When manganese substituting for silicon in A15 Nb3Si (Pm-3n) (dopant: Mn, 25%) is calculated with r²SCAN, the unit-cell parameter a is 5.091 Å, the average distance from the impurity site to the 12 nearest atoms is 2.853 Å and the relative change in volume per atom is -0.427 %.

When rock-salt zirconium(III) nitride is calculated with r²SCAN, the unit-cell parameter a is 4.586 Å. Experiment gives it a = 4.56 Å (cubic, 298 K).

When silicon substituting for indium (6-fold site) in barium indium oxide (Ima2) (on 1 of 8 sublattice sites) is calculated with r²SCAN, the unit-cell parameter a is 17.28 Å, the b-axis length is 5.912 Å, the lattice constant c is 5.828 Å, the average distance from the impurity site to the 6 nearest atoms is 1.992 Å and the relative change in volume per atom is -2.919 %.

When gallium substituting for tin in SnGeSi4 (P-3m1) (on 1 of 6 sublattice sites) is calculated with r²SCAN, the unit-cell parameter a is 3.965 Å, the lattice constant c is 19.75 Å, the average distance from the impurity site to the 4 nearest atoms is 2.406 Å and the relative change in volume per atom is -1.454 %.